LiNbVO3 (space group P6_3mc, No. 186) / HSE06 hybrid DFT / calculated bandgap: 0.8 eV